Computed values

| formula | symmetry | theory | result |
|---|---|---|---|
| Li4GeCO6 | C2, monoclinic | DFT (r2SCAN) | unit cell dimension a 9.376 Å; cell parameter along the b axis 5.314 Å; unit cell dimension c 5.654 Å; D_calc 2.955 g/cm³; mean nearest-neighbor separation 1.638 Å; β angle of the conventional unit cell 123.8 deg |
| orthorhombic SrSnO3 | Pnma | DFT-PBEsol | enthalpy of formation -2.33 eV/atom |